1. amorphous InGaZnO4 with 6.9 OH/nm², reaction O-H* + O-SiH2(NEt2)* → (O)2SiH2* + HNEt2 (later ligand exchange; following O-H* + SiH2(NEt2)2 → O-SiH2(NEt2)* + HNEt2; the grafted Si is bonded to one O of the surface), 1.16 nm² cell: ωB97M-V//r²SCAN+rVV10 (remark: not checked against measurements; one patch of a glass that a learned potential made) energy of reaction to the separated products, best of the sites examined 0.20 eV
2. α-quartz SiO2 (No. 154), Hf on the Si site next to an O interstitial, charge 0: r2SCAN meta-GGA Bader charge of one Si atom 2.9 Å from the defect center 3.22 e, Bader charge of one O atom 3.0 Å from the defect center -1.61 e, Bader charge of one O atom 3.4 Å from the defect center -1.61 e, Bader charge of one O atom 3.7 Å from the defect center -1.61 e, Bader charge of one Si atom 3.9 Å from the defect center 3.23 e, Bader charge of one Si atom 4.0 Å from the defect center 3.22 e
3. bare HfO2(001) (monoclinic, rearranged, 11.4 HBr adsorbed per nm²), 1.05 nm² cell: r²SCAN+rVV10 (remark: a rebuilt layer, which a real surface needn't reach) highest occupied state of the slab's upper half relative to the vacuum level -7.27 eV, lowest empty level of the top half of the slab, measured from vacuum -3.74 eV
4. cyclo[CH(O)CHCHCHCH] surface species on iridium (211): rev-vdW-DF2 minimum adsorbate–surface O–Ir distance 2.00 angstrom, minimum adsorbate–surface C–Ir distance 2.13 angstrom, d(O–C) in the adsorbate 1.41 angstrom, longest intra-adsorbate C-C bond length 1.54 angstrom
5. reaction cyclo[C(C)CHCHCHCH]* → CHCHCHC(C)CH* on Ni-terminated δ-Ni2Si(100) (axes b < a < c): rev-vdW-DF2 (remark: this method missed its lab check) intrinsic activation energy of the surface step, from the adsorbed reactant 1.59 eV
6. reaction Ru(Me-amd)2(CO)* → Ru(Me-amd)(CO)* + Me-amd* on Ru(0001), Me-amd: N,N'-dimethylacetamidinate: rev-vdW-DF2 (remark: this method missed its lab check) intrinsic activation energy of the surface step, from the adsorbed reactant 0.49 eV
7. O absorbed interstitially just under the (100) surface of Cu, 1.7 O atoms/nm², most stable site up to 2.15 Å deep: RPBE on rescaled rev-vdW-DF2 geometries (remark: the same calculation in rev-vdW-DF2 missed its lab check on pure metals) oxygen absorption energy from H2O gas with release of H2 gas (positive = endothermic) 3.00 eV, energy relative to the O adatom 2.33 eV
8. otherwise H-passivated (110) surface of Si, band of the Si-H stretch of SiH bonded to three Si (3 modes per cell) at the reacting site after the step AsH3(g) → AsH2* + H* (at two bonded surface atoms (bare Si and bare Si)), 1.3 nm² cell: r²SCAN+rVV10 (remark: the product may have lower forms) lowest harmonic normal-mode frequency within the band 2140 cm⁻¹, upper end of the band's harmonic frequency range 2173 cm⁻¹
9. interstitial H near the Si4O5N2/Si(001) interface, 2.4 Å into the Si from interface 1, bonded to 2 Si at charge +1, bonded to 1 Si at charge -1, Fermi level at the VBM of Si, against H2 molecules: HSE06 hybrid DFT (remark: one site in one model; not checked against measurements) formation energy, charge state 0 1.64 eV
10. unsupported 6-cation-layer Hf0.5Zr0.5O2 (001) slab cleaved from the tetragonal P42/nmc phase, indexed on a 3.6 × 3.6 × 5.2 Å cell, Hf and Zr in alternate planes, with 2 HF taken up on each face per 26 Å² cell: r²SCAN+rVV10 (remark: not checked against measurements; it may have no barrier to the lower form; only metastable) surface energy per unit area (mean of both faces, relative to the crystal and free HF at 0 K) -0.6 J/m², energy above the monoclinic bulk (space group P21/c), with HF referenced to the free molecule at 0 K -54.5 meV per cation, [E(slab + n HF) − E(bare slab) − n E(HF)]/n -1.809 eV, relative energy (vs. this slab's lowest-energy structure found) 120 meV per cation
11. β-Ga2O3 (No. 12), interstitial C atom: r2SCAN meta-GGA net atomic charge of C from Bader analysis, defect charge state +4 2.35 e, net atomic charge of C from Bader analysis, defect charge state +2 1.25 e, net atomic charge of C from Bader analysis, defect charge state 0 0.19 e
12. β-Si3N4, C on the N site next to a vacancy on the N sublattice, charge +1, spin 1/2, on the N site with 3 Si at a mean 1.74 Å and the N site with 3 Si at a mean 1.74 Å, about C1 symmetry, nucleus: N with 3 Si at 1.72 to 1.74 Å, 2.8 Å from the atom with the most spin: HSE06 hybrid DFT (remark: this charge is never the stable one) isotropic hyperfine parameter A_iso of ¹⁴N 6.66 MHz, dipolar hyperfine coupling T of ¹⁴N (A∥ = A_iso + 2T) 1.45 MHz, ¹⁴N quadrupole coupling constant e²qQ/h -2.12 MHz, EFG asymmetry (Vxx − Vyy)/Vzz 0.31, integrated spin magnetization in the atom's Voronoi volume 0.026 electrons, atomic s spin population ρs (PAW sphere) 0.003 electrons
13. the reaction CH3CC* → CH2CC* + H* on Si-terminated C49-TiSi2(021) (axes a < c < b): harmonic transition-state theory on rev-vdW-DF2 (remark: this method missed its lab check on barriers) lg(k_fwd/s⁻¹) at 200 °C 2.3, lg(k_fwd/s⁻¹) at 300 °C 4.1, lg(k_fwd/s⁻¹) at 400 °C 5.3, log10 of the backward rate constant in site⁻¹ s⁻¹ at 300 °C and unit coverages 5.1
14. gaseous MoF5(NCO), name: pentafluoro(isocyanato)molybdenum: ωB97M-V//ωB97X-D3(BJ) (remark: not checked against measurements; a structure keeps a stray imaginary mode) adiabatic electron affinity EA_ad 4.45 eV